DFT results

PBE+D3(BJ) run on Sb2Te [P4/nmm] finished: calculated energy gap = 0.00 eV
PBEsol run on VTiO4 [Cmmm], uniaxial [001] strain of +1% finished: volume per atom = 10.1 Å3/atom
PET-OMat-S (machine-learned potential) run on AlCuNb2 [Pmmm], biaxial ε_∥ = -0.5%, (001) plane finished: E(ε) − E(0) = 0.628 meV per atom, ⟨σ_∥⟩ (tension positive) = -1.170 GPa
PBE run on ferroelectric orthorhombic HfO2, under biaxial strain of +2% in the (001) plane, other dimensions fixed (remark: doubtful) finished: E(ε) − E(0) = 11.68 meV per atom